DFT results

We ran r²SCAN on Zr4PtCu (P4/mmm) and found that its density of states at the Fermi level is 0.60 per eV per atom.